Relaxed structures from a DFT study of CH3C(O)CHC(CH2)O adsorbed on Si-terminated PtSi(011) (axes b < a < c) precovered with 15.8 Si per nm²

They can include metastable forms and reference structures, such as a clean host or a free molecule. Learned potentials proposed many of the starting structures, and made any amorphous part.

A slab (C5H6O2Pt48Si73), relaxed in rev-vdW-DF2 with the first 48 atoms held:
134
Lattice="13.2958 0 0 -5.9615 11.8844 0 0 0 27.5" pbc="T T F"
Si 6.135 1.099 6
Si 12.101 1.52 6
Si 1.321 4.07 6
Si 7.286 4.491 6
Si -3.494 7.041 6
Si 2.472 7.462 6
Si 4.988 10.012 6
Si -2.342 10.433 6
Pt 3.877 0.831 6.859
Pt 8.06 2.352 6.859
Pt -0.938 3.802 6.859
Pt 3.245 5.323 6.859
Pt 7.544 6.773 6.859
Pt -1.569 8.294 6.859
Pt 2.729 9.744 6.859
Pt 6.912 11.265 6.859
Pt 10.164 0.376 7.21
Pt 1.167 1.826 7.21
Pt 5.35 3.347 7.21
Pt 9.648 4.797 7.21
Pt 0.535 6.318 7.21
Pt 4.834 7.768 7.21
Pt -4.279 9.289 7.21
Pt 0.019 10.739 7.21
Si 7.906 0.108 8.069
Si 10.422 2.658 8.069
Si 3.091 3.079 8.069
Si 5.607 5.629 8.069
Si -1.723 6.051 8.069
Si 0.793 8.601 8.069
Si 6.758 9.022 8.069
Si -4.021 11.572 8.069
Si 4.608 0.151 9.099
Si 7.124 2.701 9.099
Si -0.206 3.122 9.099
Si 2.31 5.672 9.099
Si 8.275 6.093 9.099
Si -2.505 8.643 9.099
Si 3.461 9.065 9.099
Si 5.977 11.615 9.099
Pt 0.567 0.984 9.958
Pt 4.866 2.433 9.958
Pt 9.049 3.955 9.958
Pt 0.051 5.405 9.958
Pt 4.234 6.926 9.958
Pt 8.533 8.376 9.958
Pt -0.58 9.897 9.958
Pt 3.719 11.347 9.958
Pt 2.116 3.403 10.223
Pt 6.949 0.458 10.282
Pt 11.146 1.964 10.324
Pt 6.355 4.923 10.312
Pt -2.687 6.358 10.295
Pt 1.505 7.902 10.312
Pt -3.295 10.867 10.32
Pt 5.801 9.342 10.358
Si 4.073 4.646 11.023
Si 2.905 1.288 11.149
Si 8.891 1.703 11.13
Si 6.576 7.208 11.135
Si -0.757 7.636 11.116
Si 1.75 10.209 11.095
Si 7.745 10.599 11.121
Si -1.896 4.248 11.206
Si -0.397 1.304 12.164
Si 0.799 4.704 12.204
Si 3.283 7.221 12.213
Si 9.248 7.6 12.239
Si -1.606 10.239 12.194
Si 4.381 10.592 12.219
Si 5.563 1.791 12.258
Si 8.128 4.254 12.301
Pt 1.615 2.533 12.957
Pt 0.356 11.511 13.011
Pt 10.662 0.981 13.1
Pt 10.116 5.468 13.145
Pt 0.984 6.943 13.1
Pt -3.897 9.884 13.105
Pt 3.157 4.947 13.217
Pt 7.306 6.421 13.33
Pt -1.723 7.999 13.306
Pt 5.163 8.485 13.279
Pt 2.444 9.395 13.267
Pt 6.713 10.934 13.292
Pt 3.539 0.501 13.401
Pt 8.028 2.007 13.369
Pt -0.985 3.463 13.429
Pt 5.936 3.807 13.616
Si 0.155 9.319 14.148
Si 1.168 0.389 14.234
Si 10.031 3.169 14.242
Si -0.926 5.792 14.216
Si 4.97 6.174 14.204
Si 7.468 8.76 14.166
Si 2.64 11.67 14.2
Si 3.735 2.816 14.282
Si 5.461 0.101 15.279
Si 0.339 2.391 15.347
Si 11.085 0.109 15.38
Si 1.055 6.49 15.639
Si 4.343 8.492 15.613
Si -3.516 9.557 15.586
Si 6.032 2.512 15.75
Si 2.916 5.066 15.743
Si 10.24 5.496 15.712
Si 8.157 6.6 15.74
Si 1.976 8.735 15.826
Si -2.822 11.74 15.835
Si 6.461 5.029 15.898
Si -1.545 8.376 15.896
Si 8.259 1.898 16.021
Si 2.944 11.546 16.517
Si 7.832 8.767 16.577
Si 0.101 10.009 16.61
Si 5.795 10.084 16.598
Si 11.797 1.874 16.73
Si 3.907 3.147 16.711
Si 9.956 3.372 16.682
Si 4.638 6.399 16.683
Si 2.121 1.751 16.809
Si -1.05 6.263 16.84
O 5.642 10.623 18.252
O 1.539 1.384 18.384
C 11.944 1.091 18.553
C 6.506 11.616 18.577
H -2.247 11.721 18.743
C 1.599 0.153 18.939
H 10.886 1.079 18.862
C -5.481 11.235 18.947
H -0.77 1.792 19.163
H 7.943 10.192 19.247
C -3.045 11.63 19.501
H -3.065 10.6 19.877
H 3.192 0.424 20.327

A slab (C5H6O2Pt48Si73), relaxed in rev-vdW-DF2 with the first 48 atoms held:
134
Lattice="13.2958 0 0 -5.9615 11.8844 0 0 0 27.5" pbc="T T F"
Si 6.135 1.099 6
Si 12.101 1.52 6
Si 1.321 4.07 6
Si 7.286 4.491 6
Si -3.494 7.041 6
Si 2.472 7.462 6
Si 4.988 10.012 6
Si -2.342 10.433 6
Pt 3.877 0.831 6.859
Pt 8.06 2.352 6.859
Pt -0.938 3.802 6.859
Pt 3.245 5.323 6.859
Pt 7.544 6.773 6.859
Pt -1.569 8.294 6.859
Pt 2.729 9.744 6.859
Pt 6.912 11.265 6.859
Pt 10.164 0.376 7.21
Pt 1.167 1.826 7.21
Pt 5.35 3.347 7.21
Pt 9.648 4.797 7.21
Pt 0.535 6.318 7.21
Pt 4.834 7.768 7.21
Pt -4.279 9.289 7.21
Pt 0.019 10.739 7.21
Si 7.906 0.108 8.069
Si 10.422 2.658 8.069
Si 3.091 3.079 8.069
Si 5.607 5.629 8.069
Si -1.723 6.051 8.069
Si 0.793 8.601 8.069
Si 6.758 9.022 8.069
Si -4.021 11.572 8.069
Si 4.608 0.151 9.099
Si 7.124 2.701 9.099
Si -0.206 3.122 9.099
Si 2.31 5.672 9.099
Si 8.275 6.093 9.099
Si -2.505 8.643 9.099
Si 3.461 9.065 9.099
Si 5.977 11.615 9.099
Pt 0.567 0.984 9.958
Pt 4.866 2.433 9.958
Pt 9.049 3.955 9.958
Pt 0.051 5.405 9.958
Pt 4.234 6.926 9.958
Pt 8.533 8.376 9.958
Pt -0.58 9.897 9.958
Pt 3.719 11.347 9.958
Pt 1.521 7.896 10.248
Pt 6.941 0.443 10.33
Pt 11.149 1.953 10.288
Pt 2.112 3.387 10.298
Pt 6.356 4.926 10.293
Pt -2.692 6.381 10.303
Pt -3.297 10.878 10.261
Pt 5.828 9.376 10.384
Si 2.919 1.28 11.095
Si 8.888 1.688 11.132
Si -1.922 4.246 11.089
Si 4.1 4.609 11.093
Si 6.562 7.216 11.137
Si -0.741 7.63 11.127
Si 1.748 10.197 11.084
Si 7.736 10.646 11.245
Si -0.355 1.226 12.244
Si 0.75 4.628 12.194
Si 3.326 7.229 12.203
Si 9.207 7.595 12.195
Si -1.537 10.221 12.22
Si 4.439 10.515 12.219
Si 5.611 1.753 12.333
Si 8.004 4.25 12.258
Pt 0.919 6.92 12.919
Pt -3.932 9.904 12.914
Pt 10.61 0.885 12.985
Pt 10.068 5.504 13.13
Pt 1.537 2.581 13.189
Pt -1.204 3.379 13.248
Pt 2.447 9.327 13.239
Pt 0.4 11.432 13.242
Pt 3.597 0.495 13.259
Pt 3.14 5.029 13.252
Pt 7.293 6.35 13.324
Pt -1.824 8.016 13.308
Pt 5.289 8.477 13.252
Pt 8.013 2.039 13.37
Pt 6.802 10.983 13.738
Pt 5.89 3.782 13.882
Si -0.874 5.717 14.035
Si 2.724 11.638 14.13
Si 9.886 3.292 14.219
Si 7.635 8.713 14.179
Si 0.186 9.057 14.202
Si 3.725 2.793 14.311
Si 5.003 6.15 14.278
Si 1.423 0.387 14.383
Si 2.422 6.216 15.341
Si 11.39 0.233 15.439
Si -2.812 9.116 15.451
Si 9.963 5.544 15.642
Si 2.529 8.614 15.598
Si -0.175 11.827 15.57
Si 11.947 2.494 15.652
Si 1.014 2.611 15.691
Si 4.883 8.59 15.732
Si -2.515 11.436 15.656
Si 7.871 6.466 15.8
Si 8.329 2.04 15.98
Si 5.996 2.386 15.957
Si 6.213 4.871 16.196
Si -1.199 6.168 16.301
Si 6.544 10.166 16.298
Si -0.728 8.437 16.387
Si 3.274 11.806 16.442
Si 8.397 8.639 16.533
Si 3.657 2.573 16.728
Si 4.533 6.441 16.676
Si 10.053 3.457 16.754
Si 2.189 4.446 16.82
Si 1.463 10.371 16.822
Si 2.004 0.829 17.122
C -0.667 5.518 18.023
H -0.673 4.424 18.11
C 0.152 8.573 18.212
O 1.665 5.053 18.315
C 0.699 6.053 18.285
O 0.979 9.777 18.304
C 1.049 7.362 18.372
H 2.108 7.591 18.534
H -1.423 5.913 18.721
H -1.511 9.657 19.078
H -1.651 7.891 19.25
C -0.944 8.732 19.261
H -0.486 8.789 20.261

A slab (C5H6O2Pt48Si73), relaxed in rev-vdW-DF2 with the first 48 atoms held:
134
Lattice="13.2958 0 0 -5.9615 11.8844 0 0 0 27.5" pbc="T T F"
Si 6.135 1.099 6
Si 12.101 1.52 6
Si 1.321 4.07 6
Si 7.286 4.491 6
Si -3.494 7.041 6
Si 2.472 7.462 6
Si 4.988 10.012 6
Si -2.342 10.433 6
Pt 3.877 0.831 6.859
Pt 8.06 2.352 6.859
Pt -0.938 3.802 6.859
Pt 3.245 5.323 6.859
Pt 7.544 6.773 6.859
Pt -1.569 8.294 6.859
Pt 2.729 9.744 6.859
Pt 6.912 11.265 6.859
Pt 10.164 0.376 7.21
Pt 1.167 1.826 7.21
Pt 5.35 3.347 7.21
Pt 9.648 4.797 7.21
Pt 0.535 6.318 7.21
Pt 4.834 7.768 7.21
Pt -4.279 9.289 7.21
Pt 0.019 10.739 7.21
Si 7.906 0.108 8.069
Si 10.422 2.658 8.069
Si 3.091 3.079 8.069
Si 5.607 5.629 8.069
Si -1.723 6.051 8.069
Si 0.793 8.601 8.069
Si 6.758 9.022 8.069
Si -4.021 11.572 8.069
Si 4.608 0.151 9.099
Si 7.124 2.701 9.099
Si -0.206 3.122 9.099
Si 2.31 5.672 9.099
Si 8.275 6.093 9.099
Si -2.505 8.643 9.099
Si 3.461 9.065 9.099
Si 5.977 11.615 9.099
Pt 0.567 0.984 9.958
Pt 4.866 2.433 9.958
Pt 9.049 3.955 9.958
Pt 0.051 5.405 9.958
Pt 4.234 6.926 9.958
Pt 8.533 8.376 9.958
Pt -0.58 9.897 9.958
Pt 3.719 11.347 9.958
Pt 6.953 0.444 10.275
Pt 11.162 1.956 10.335
Pt 2.109 3.394 10.286
Pt 6.336 4.912 10.335
Pt -2.687 6.375 10.284
Pt 1.519 7.911 10.333
Pt 5.793 9.356 10.259
Pt -3.302 10.876 10.326
Si 8.906 1.684 11.087
Si -1.916 4.262 11.142
Si 4.066 4.65 11.071
Si 6.577 7.212 11.11
Si -0.743 7.637 11.114
Si 7.732 10.604 11.096
Si 2.897 1.29 11.164
Si 1.779 10.195 11.18
Si -0.398 1.295 12.236
Si 0.706 4.704 12.249
Si 3.227 7.212 12.201
Si 9.302 7.669 12.209
Si -1.587 10.243 12.182
Si 4.403 10.624 12.228
Si 5.554 1.789 12.268
Si 8.091 4.248 12.254
Pt 5.225 8.402 12.958
Pt 0.376 11.423 12.97
Pt 1.513 2.592 13.122
Pt 10.063 5.51 13.114
Pt 0.949 6.981 13.135
Pt 10.632 0.989 13.16
Pt 3.051 5.003 13.233
Pt -3.807 9.962 13.235
Pt 7.898 1.949 13.257
Pt 7.371 6.436 13.3
Pt -1.729 8.03 13.289
Pt 6.724 10.87 13.299
Pt 3.619 0.543 13.369
Pt -1.208 3.486 13.355
Pt 5.912 3.982 13.427
Pt 2.559 9.4 13.445
Si 7.561 8.725 14.022
Si 5.047 6.158 14.124
Si 1.272 0.296 14.215
Si 3.797 2.853 14.15
Si 9.759 3.233 14.217
Si -1.004 5.815 14.214
Si 0.185 9.32 14.22
Si 2.718 11.72 14.266
Si 5.565 0.017 15.325
Si 4.232 8.786 15.328
Si 0.9 2.149 15.625
Si 10.875 0.528 15.701
Si 7.289 1.628 15.723
Si 11.882 2.665 15.746
Si 10.105 5.613 15.677
Si 1.009 6.595 15.671
Si 8.141 6.965 15.717
Si 6.023 10.296 15.712
Si 2.838 5.15 15.75
Si -1.647 8.397 15.846
Si -3.503 9.826 15.761
Si 6.109 3.663 15.917
Si 3.272 0.115 15.956
Si 1.936 8.818 16.024
Si 4.484 6.706 16.371
Si 3.841 3.152 16.475
Si 9.75 3.442 16.627
Si -0.02 9.97 16.644
Si 2.779 11.858 16.676
Si -1.111 6.278 16.789
Si 7.817 9.046 16.784
Si 6.551 5.784 16.915
Si 2.362 1.661 17.5
O 6.95 6.008 18.528
O 7.705 8.879 18.451
H 6.045 10.974 18.785
C 6.6 8.957 19.265
C 6.016 6.453 19.451
C 5.903 7.881 19.707
C 6.278 10.36 19.674
H 5.333 4.484 19.858
C 5.231 5.548 20.072
H 7.154 10.823 20.156
H 5.096 8.123 20.401
H 5.422 10.402 20.358
H 4.502 5.862 20.816

A slab (C5H6O2Pt48Si73), relaxed in rev-vdW-DF2 with the first 48 atoms held:
134
Lattice="13.2958 0 0 -5.9615 11.8844 0 0 0 27.5" pbc="T T F"
Si 6.135 1.099 6
Si 12.101 1.52 6
Si 1.321 4.07 6
Si 7.286 4.491 6
Si -3.494 7.041 6
Si 2.472 7.462 6
Si 4.988 10.012 6
Si -2.342 10.433 6
Pt 3.877 0.831 6.859
Pt 8.06 2.352 6.859
Pt -0.938 3.802 6.859
Pt 3.245 5.323 6.859
Pt 7.544 6.773 6.859
Pt -1.569 8.294 6.859
Pt 2.729 9.744 6.859
Pt 6.912 11.265 6.859
Pt 10.164 0.376 7.21
Pt 1.167 1.826 7.21
Pt 5.35 3.347 7.21
Pt 9.648 4.797 7.21
Pt 0.535 6.318 7.21
Pt 4.834 7.768 7.21
Pt -4.279 9.289 7.21
Pt 0.019 10.739 7.21
Si 7.906 0.108 8.069
Si 10.422 2.658 8.069
Si 3.091 3.079 8.069
Si 5.607 5.629 8.069
Si -1.723 6.051 8.069
Si 0.793 8.601 8.069
Si 6.758 9.022 8.069
Si -4.021 11.572 8.069
Si 4.608 0.151 9.099
Si 7.124 2.701 9.099
Si -0.206 3.122 9.099
Si 2.31 5.672 9.099
Si 8.275 6.093 9.099
Si -2.505 8.643 9.099
Si 3.461 9.065 9.099
Si 5.977 11.615 9.099
Pt 0.567 0.984 9.958
Pt 4.866 2.433 9.958
Pt 9.049 3.955 9.958
Pt 0.051 5.405 9.958
Pt 4.234 6.926 9.958
Pt 8.533 8.376 9.958
Pt -0.58 9.897 9.958
Pt 3.719 11.347 9.958
Pt 6.967 0.46 10.318
Pt 11.148 1.952 10.274
Pt 6.344 4.957 10.266
Pt -2.692 6.346 10.323
Pt 1.521 7.891 10.316
Pt 5.822 9.404 10.269
Pt -3.311 10.857 10.273
Pt 2.147 3.441 10.373
Si 2.895 1.285 11.069
Si 6.546 7.241 11.125
Si -0.744 7.602 11.126
Si 1.763 10.202 11.077
Si 8.895 1.721 11.193
Si -1.889 4.234 11.153
Si 4.09 4.69 11.236
Si 7.734 10.605 11.209
Si 5.608 1.664 12.161
Si 0.796 4.604 12.245
Si 3.282 7.184 12.221
Si 9.179 7.507 12.223
Si -1.542 10.153 12.168
Si 4.359 10.601 12.211
Si -0.331 1.265 12.265
Si 8.123 4.279 12.277
Pt 5.778 3.892 12.901
Pt 5.209 8.497 12.924
Pt 10.621 0.965 12.997
Pt -3.887 9.783 12.984
Pt 3.632 0.375 13.135
Pt 0.999 6.848 13.066
Pt 0.46 11.498 13.102
Pt 1.67 2.567 13.281
Pt -1.106 3.399 13.345
Pt 10.003 5.529 13.312
Pt -1.679 7.97 13.341
Pt 2.45 9.374 13.251
Pt 7.106 6.394 13.377
Pt 7.963 2.089 13.497
Pt 3.233 5.063 13.592
Pt 6.76 10.882 13.559
Si 3.968 2.73 14.068
Si 0.179 9.279 14.125
Si 1.398 0.264 14.177
Si -0.945 5.738 14.227
Si 7.567 8.603 14.195
Si 2.739 11.695 14.212
Si 9.97 3.224 14.326
Si 4.822 6.651 14.466
Si -0.6 11.736 15.284
Si 11.409 0.346 15.378
Si 6.807 3.05 15.509
Si -3.399 9.324 15.459
Si 6.718 5.367 15.577
Si 1.263 6.467 15.582
Si -0.876 2.51 15.691
Si 2.075 8.723 15.673
Si 10.196 5.515 15.832
Si -2.965 11.554 15.791
Si 1.522 2.618 15.912
Si 6.143 9.974 15.89
Si 2.708 4.674 15.986
Si -1.432 8.217 15.955
Si 4.817 1.994 16.142
Si 4.356 8.409 16.113
Si 8.72 1.989 16.323
Si 3.361 11.588 16.497
Si 8.015 8.667 16.635
Si 0.177 9.865 16.613
Si -0.875 6.063 16.736
Si 10.517 3.397 16.842
Si 8.279 6.331 17.007
Si 4.784 5.299 17.1
Si 2.886 1.358 17.465
O 4.352 8.083 17.747
O 5.848 4.555 18.273
C 4.461 6.788 18.348
H 2.314 6.554 18.625
C 6.522 5.63 18.842
C 8.006 5.592 18.793
H 8.429 4.58 18.858
C 5.795 6.753 19.035
C 3.24 6.54 19.223
H 6.218 7.672 19.448
H 8.464 6.243 19.551
H 3.316 5.566 19.732
H 3.171 7.328 19.99

A slab (C5H6O2Pt48Si73), relaxed in rev-vdW-DF2 with the first 48 atoms held:
134
Lattice="13.2958 0 0 -5.9615 11.8844 0 0 0 27.5" pbc="T T F"
Si 6.135 1.099 6
Si 12.101 1.52 6
Si 1.321 4.07 6
Si 7.286 4.491 6
Si -3.494 7.041 6
Si 2.472 7.462 6
Si 4.988 10.012 6
Si -2.342 10.433 6
Pt 3.877 0.831 6.859
Pt 8.06 2.352 6.859
Pt -0.938 3.802 6.859
Pt 3.245 5.323 6.859
Pt 7.544 6.773 6.859
Pt -1.569 8.294 6.859
Pt 2.729 9.744 6.859
Pt 6.912 11.265 6.859
Pt 10.164 0.376 7.21
Pt 1.167 1.826 7.21
Pt 5.35 3.347 7.21
Pt 9.648 4.797 7.21
Pt 0.535 6.318 7.21
Pt 4.834 7.768 7.21
Pt -4.279 9.289 7.21
Pt 0.019 10.739 7.21
Si 7.906 0.108 8.069
Si 10.422 2.658 8.069
Si 3.091 3.079 8.069
Si 5.607 5.629 8.069
Si -1.723 6.051 8.069
Si 0.793 8.601 8.069
Si 6.758 9.022 8.069
Si -4.021 11.572 8.069
Si 4.608 0.151 9.099
Si 7.124 2.701 9.099
Si -0.206 3.122 9.099
Si 2.31 5.672 9.099
Si 8.275 6.093 9.099
Si -2.505 8.643 9.099
Si 3.461 9.065 9.099
Si 5.977 11.615 9.099
Pt 0.567 0.984 9.958
Pt 4.866 2.433 9.958
Pt 9.049 3.955 9.958
Pt 0.051 5.405 9.958
Pt 4.234 6.926 9.958
Pt 8.533 8.376 9.958
Pt -0.58 9.897 9.958
Pt 3.719 11.347 9.958
Pt 2.126 3.439 10.191
Pt 6.946 0.456 10.3
Pt 11.144 1.95 10.286
Pt 6.36 4.929 10.315
Pt -2.682 6.376 10.32
Pt 1.497 7.89 10.304
Pt -3.295 10.866 10.284
Pt 5.801 9.348 10.357
Si 2.93 1.287 11.068
Si 8.887 1.702 11.112
Si 4.091 4.637 11.081
Si 6.546 7.21 11.138
Si 1.749 10.201 11.069
Si 7.737 10.598 11.143
Si -1.909 4.244 11.163
Si -0.766 7.649 11.186
Si -0.407 1.25 12.156
Si 0.797 4.706 12.212
Si 9.218 7.523 12.22
Si -1.589 10.188 12.21
Si 4.416 10.513 12.21
Si 5.564 1.782 12.315
Si 8.056 4.217 12.319
Si 3.295 7.168 12.286
Pt 1.597 2.499 12.785
Pt 10.636 0.945 13.008
Pt -3.963 9.827 12.966
Pt 0.937 6.958 13.068
Pt 0.353 11.476 13.054
Pt 10.11 5.431 13.155
Pt 2.444 9.378 13.226
Pt 3.499 0.446 13.273
Pt 8.007 2.005 13.34
Pt -1.005 3.43 13.349
Pt 3.162 4.877 13.287
Pt 7.25 6.329 13.301
Pt -1.793 8.005 13.428
Pt 5.154 8.453 13.409
Pt 6.73 10.935 13.398
Pt 5.821 3.6 14.006
Si 7.464 8.694 14.14
Si 2.702 11.645 14.124
Si 10.036 3.102 14.203
Si -0.942 5.746 14.232
Si 0.204 9.234 14.21
Si 1.211 0.444 14.258
Si 5.025 6.018 14.316
Si 3.609 2.674 14.356
Si 0.287 2.468 15.252
Si 5.261 11.82 15.295
Si -3.294 9.221 15.39
Si -0.401 11.806 15.386
Si 1.056 6.721 15.593
Si -2.713 11.446 15.632
Si 10.13 5.326 15.724
Si 7.97 6.289 15.73
Si 2.709 5.103 15.81
Si 2.315 9.176 15.809
Si 8.181 1.73 15.949
Si 4.605 8.448 15.853
Si -1.392 8.116 16.087
Si 5.904 2.26 16.171
Si 6.295 4.701 16.231
Si 2.334 2.851 16.385
Si 3.154 11.443 16.448
Si 8.027 8.551 16.464
Si 9.932 3.147 16.638
Si 11.826 1.737 16.669
Si -1.009 5.885 16.746
Si 4.563 6.223 16.744
Si 0.197 9.819 16.66
Si 6.239 10.139 16.745
O -5.296 11.869 17.116
Si 2.172 0.675 17.378
C 7.015 11.474 18.104
C 12.094 0.822 18.349
H 11.115 0.552 18.779
O 2.425 0.28 18.984
H -0.699 1.487 19.076
C 7.704 10.927 19.305
C -4.331 11.251 19.667
H 7.152 10.238 19.945
H -2.711 10.153 20.525
C -3.614 10.693 20.851
H -4.256 10.006 21.415
H -3.283 11.507 21.514

A slab (C5H6O2Pt48Si73), relaxed in rev-vdW-DF2 with the first 48 atoms held:
134
Lattice="13.2958 0 0 -5.9615 11.8844 0 0 0 27.5" pbc="T T F"
Si 6.135 1.099 6
Si 12.101 1.52 6
Si 1.321 4.07 6
Si 7.286 4.491 6
Si -3.494 7.041 6
Si 2.472 7.462 6
Si 4.988 10.012 6
Si -2.342 10.433 6
Pt 3.877 0.831 6.859
Pt 8.06 2.352 6.859
Pt -0.938 3.802 6.859
Pt 3.245 5.323 6.859
Pt 7.544 6.773 6.859
Pt -1.569 8.294 6.859
Pt 2.729 9.744 6.859
Pt 6.912 11.265 6.859
Pt 10.164 0.376 7.21
Pt 1.167 1.826 7.21
Pt 5.35 3.347 7.21
Pt 9.648 4.797 7.21
Pt 0.535 6.318 7.21
Pt 4.834 7.768 7.21
Pt -4.279 9.289 7.21
Pt 0.019 10.739 7.21
Si 7.906 0.108 8.069
Si 10.422 2.658 8.069
Si 3.091 3.079 8.069
Si 5.607 5.629 8.069
Si -1.723 6.051 8.069
Si 0.793 8.601 8.069
Si 6.758 9.022 8.069
Si -4.021 11.572 8.069
Si 4.608 0.151 9.099
Si 7.124 2.701 9.099
Si -0.206 3.122 9.099
Si 2.31 5.672 9.099
Si 8.275 6.093 9.099
Si -2.505 8.643 9.099
Si 3.461 9.065 9.099
Si 5.977 11.615 9.099
Pt 0.567 0.984 9.958
Pt 4.866 2.433 9.958
Pt 9.049 3.955 9.958
Pt 0.051 5.405 9.958
Pt 4.234 6.926 9.958
Pt 8.533 8.376 9.958
Pt -0.58 9.897 9.958
Pt 3.719 11.347 9.958
Pt 6.949 0.442 10.308
Pt 11.171 1.938 10.285
Pt 2.108 3.401 10.286
Pt 6.351 4.942 10.294
Pt -2.7 6.369 10.282
Pt 1.542 7.872 10.279
Pt 5.826 9.386 10.316
Pt -3.325 10.866 10.308
Si -0.723 7.611 10.995
Si 2.888 1.284 11.103
Si 8.92 1.669 11.064
Si -1.929 4.244 11.127
Si 4.084 4.638 11.075
Si 1.755 10.189 11.081
Si 6.56 7.225 11.177
Si 7.73 10.629 11.234
Si 0.741 4.653 12.218
Si 3.301 7.206 12.242
Si 9.182 7.617 12.197
Si -1.584 10.228 12.187
Si 4.395 10.541 12.244
Si -0.385 1.276 12.251
Si 5.563 1.827 12.302
Si 7.993 4.279 12.274
Pt 0.953 6.92 13.046
Pt -1.814 7.883 13.044
Pt 5.277 8.422 13.025
Pt 10.591 0.946 13.08
Pt 1.551 2.58 13.119
Pt 10.032 5.454 13.126
Pt -3.883 9.904 13.098
Pt 7.912 1.942 13.187
Pt 0.348 11.459 13.152
Pt 3.596 0.511 13.257
Pt -1.193 3.444 13.328
Pt 3.153 4.96 13.274
Pt 2.427 9.359 13.271
Pt 7.358 6.433 13.421
Pt 6.731 10.962 13.576
Pt 6.032 3.881 13.919
Si 0.044 9.14 14.008
Si 9.779 3.181 14.104
Si 2.648 11.625 14.142
Si 3.842 2.795 14.191
Si -0.965 5.786 14.163
Si 4.973 6.26 14.22
Si 7.58 8.744 14.247
Si 1.362 0.441 14.388
Si 5.723 0.086 15.46
Si 11.421 0.309 15.482
Si -3.176 9.521 15.521
Si 1.184 6.558 15.566
Si 2.276 8.737 15.609
Si -1.188 2.558 15.677
Si 1.16 2.739 15.699
Si 10.318 5.745 15.732
Si 2.724 4.808 15.813
Si 8.175 6.712 15.844
Si -2.587 11.752 15.792
Si 6.192 2.458 15.909
Si 6.24 9.989 15.997
Si 6.496 5.074 16.088
Si -1.025 8.697 16.158
Si 10.061 3.506 16.437
Si 3.291 11.857 16.41
Si 4.538 6.349 16.543
Si 3.869 2.775 16.605
Si 4.335 8.718 16.737
Si -0.887 6.396 16.78
Si 8.214 8.877 16.802
Si 0.767 10.174 16.774
Si 8.269 2.05 16.983
Si 2.198 1.257 17.322
O 1.551 10.573 18.212
C 2.988 10.892 18.156
C 3.825 9.596 18.366
O 7.9 1.849 18.622
H 4.74 9.844 18.929
H 3.232 8.915 19.001
C 3.307 11.865 19.26
C 8.774 1.219 19.473
H 4 11.502 20.022
H 9.549 3.007 20.355
C 9.097 2.052 20.67
H 8.17 2.298 21.212
H 9.783 1.535 21.351
